First-principles data

1. the reactant complex of the gas-phase oxidative addition Rh(EtCp) + H2S → RhH(EtCp)(SH), triplet: r2SCAN-D4//ωB97X-D3(BJ) (remark: not checked against measurements) enthalpy at 298 K relative to the separated reactants -128.8 kJ/mol
2. gas-phase complex formed between GaF3 and CH3CH(CH3)OH before protolysis releases HF and leaves Ga(CH3CH(CH3)O)F2, singlet spin state: PW6B95-D3(BJ)//ωB97X-D3(BJ) (remark: not checked against measurements) enthalpy at 298 K relative to the separated reactants -130.3 kJ/mol
3. an intermediate of the gas-phase ligand exchange RhCl(CO)2 + GeH4 → RhH(CO)2 + GeH3Cl, singlet, whose only reacting bonds are the old Rh-Cl and the new Rh-H: PBE0-D3(BJ)//ωB97X-D3(BJ) (remark: not checked against measurements) enthalpy at 298 K relative to the separated reactants -74.4 kJ/mol
4. product complex of the gas-phase ligand exchange Rh(CH2CHCH2)3 + Al(N(CH3)2)3 → Rh(CH2CHCH2)2(N(CH3)2) + Al(CH2CHCH2)(N(CH3)2)2, singlet spin state: PW6B95-D3(BJ)//ωB97X-D3(BJ) (remark: not checked against measurements) enthalpy at 298 K relative to the separated reactants -79.3 kJ/mol
5. reactant complex of the gas-phase abstraction Co(Me-amd)2 + H → Co(CH3NC(CH3)NCH2)(Me-amd) + H2, triplet; Me-amd: N,N'-dimethylacetamidinate: PW6B95-D3(BJ)//ωB97X-D3(BJ) (remark: not checked against measurements) enthalpy at 298 K relative to the separated reactants -99.6 kJ/mol
6. pre-reactive complex for the protonolysis reaction Hf(CH3O)2Cl2 + CH3OH → Hf(CH3O)3Cl + HCl in the gas phase, singlet spin state: r2SCAN-D4//ωB97X-D3(BJ) (remark: not checked against measurements) enthalpy at 298 K relative to the separated reactants -70.1 kJ/mol
7. reactant complex of the gas-phase ligand exchange Rh(EtCp)(chd) + AlCl3 → Rh(chd)Cl + Al(EtCp)Cl2, singlet; chd: 1,3-cyclohexadiene: ωB97M-V//ωB97X-D3(BJ) (remark: not checked against measurements) enthalpy at 298 K relative to the separated reactants -84.8 kJ/mol
8. gas-phase complex formed between SnCl4 and (CH3)3CNH2 before protolysis releases HCl and leaves Sn((CH3)3CNH)Cl3, singlet spin state: r2SCAN-D4//ωB97X-D3(BJ) (remark: not checked against measurements) enthalpy at 298 K relative to the separated reactants -67.5 kJ/mol
9. the reactant complex of the gas-phase oxidative addition CuCl + HBr → CuHBrCl, singlet: PW6B95-D3(BJ)//ωB97X-D3(BJ) (remark: not checked against measurements) enthalpy at 298 K relative to the separated reactants -81.8 kJ/mol
10. intermediate on the gas-phase potential energy surface for ZrF4 + SiHCl3 → Zr(SiCl3)F3 + HF, spin multiplicity 1, reacting bonds limited to the existing Zr-F and the new H-F: r2SCAN-D4//ωB97X-D3(BJ) (remark: not checked against measurements) enthalpy at 298 K relative to the separated reactants 170.5 kJ/mol
11. the product complex of the gas-phase reaction CoCp(CO)2 + SiF(OSiH3)3 → CoF(CO)2 + Si(OSiH3)3(cyclo[CHCHCHCHCH]), singlet; second reactant: a molecular model of a fluoride; surface modeled: silica: ωB97M-V//ωB97X-D3(BJ) (remark: not checked against measurements) enthalpy at 298 K relative to the separated reactants 166.2 kJ/mol
12. post-reactive complex for Ti(CH3)Br3 + Al(CH3)3 → Ti(CH3)2Br2 + Al(CH3)2Br (ligand exchange, gas phase), singlet spin state: PW6B95-D3(BJ)//ωB97X-D3(BJ) (remark: not checked against measurements) enthalpy at 298 K relative to the separated reactants -64.1 kJ/mol
13. post-reactive complex for CoCl2 + Al(C2H5)3 → Co(C2H5)Cl + Al(C2H5)2Cl (ligand exchange, gas phase), S = 3/2: ωB97M-V//ωB97X-D3(BJ) (remark: not checked against measurements) enthalpy at 298 K relative to the separated reactants -161.3 kJ/mol
14. post-reactive complex for GeCl3CH2CH3 + Zn(C2H5)2 → GeCl2(CH2CH3)2 + Zn(C2H5)Cl (ligand exchange, gas phase), singlet spin state: PW6B95-D3(BJ)//ωB97X-D3(BJ) (remark: not checked against measurements) enthalpy at 298 K relative to the separated reactants -135.7 kJ/mol
15. the reactant complex of the gas-phase ligand exchange TaHCl4 + BH3 → TaH2Cl3 + BH2Cl, singlet: PW6B95-D3(BJ)//ωB97X-D3(BJ) (remark: not checked against measurements) enthalpy at 298 K relative to the separated reactants -147.5 kJ/mol